1. PH3 on amorphous Si2N2O with 1.7 NH2/nm², 3.4 OH/nm² and 3.4 NH/nm², coverage 0.85 per nm², intact: r2SCAN+rVV10 (remark: one small patch, and a learned potential made the glass; the surface is metastable, as it has a lower form) shortest nonbonded distance from P of the adsorbed species to H of the substrate surface 2.81 Å, largest Δr(P–H) upon adsorption -0.004 Å
2. GaN(0001) with OH on three of every four top Ga atoms and H2O on the fourth, with adsorbed PH3, coverage 0.95 per nm², intact: r2SCAN+rVV10 (remark: the slab has an unscreened polarization field; the surface is metastable, as it has a lower form) shortest nonbonded distance from P of the adsorbed species to H of the substrate surface 2.41 Å, largest Δr(P–H) upon adsorption -0.006 Å
3. PH3 on (2×1) Si0.5Ge0.5(100) with the dimer dangling bonds saturated by hydrogen, one H per dimer atom, coverage 0.82 per nm², intact: r2SCAN+rVV10 (remark: one random arrangement of the alloy) shortest nonbonded distance from P of the adsorbed species to H of the substrate surface 2.94 Å, largest Δr(P–H) upon adsorption -0.002 Å
4. PEt3 adsorbed on α-cristobalite SiO2(101) with 4.9 single silanols per nm², coverage 0.61 per nm², intact: r2SCAN+rVV10 shortest nonbonded distance from P of the adsorbed species to H of the substrate surface 2.15 Å, largest Δr(P–C) upon adsorption -0.017 Å